When Fe2ZnGa (P4/mmm) is calculated with DFT-r2SCAN, the mean atomic volume is 13 Å³/atom.

We ran r²SCAN+rVV10 on Ba2TeSe (R3m) and found that its mean atomic volume is 39 Å³/atom.

We ran DFT-r2SCAN on intermetallic ZrPdIn (P63/mmc) and found that its mean atomic volume is 19 Å³/atom.

We ran DFT-r2SCAN on intermetallic NiRhCuAl (F-43m) and found that its mean atomic volume is 12 Å³/atom.

We ran r²SCAN+U on Fe3TiSn2(PO4)6 (R3) and found that its mean atomic volume is 13 Å³/atom.

When Ba3Ni(CN)3 (P63/m) is calculated with DFT-r2SCAN, the mean atomic volume is 21 Å³/atom.

When intermetallic GdCo3Ga2 (P6/mmm) is calculated with DFT-r2SCAN, the mean atomic volume is 15 Å³/atom.

We ran DFT-r2SCAN on BaGa (Pnma) and found that its mean atomic volume is 35 Å³/atom.

When Y4Bi2AsTe (P2/m) is calculated with r²SCAN+rVV10, the mean atomic volume is 29 Å³/atom.

When intermetallic CaY2Al9 (R-3m) is calculated with DFT-r2SCAN, the mean atomic volume is 20 Å³/atom.

We ran r²SCAN+rVV10 on Tl2HfBr4Cl2 (C2/m) and found that its mean atomic volume is 30 Å³/atom.

When Pd3In2Bi2 (R-3m) is calculated with r²SCAN+rVV10, the mean atomic volume is 22 Å³/atom.

We ran r²SCAN+rVV10 on Au2SnTe2 (gold tin telluride) (R-3m) and found that its mean atomic volume is 27 Å³/atom.

We ran DFT-r2SCAN on La3Pt2Si2N3 (I4/mmm) and found that its mean atomic volume is 17 Å³/atom.

We ran r²SCAN+rVV10 on NaY2US6 (R3) and found that its mean atomic volume is 25 Å³/atom.

We ran r²SCAN+rVV10 on C14H10BrNO2 (P-1) and found that its mean atomic volume is 10 Å³/atom.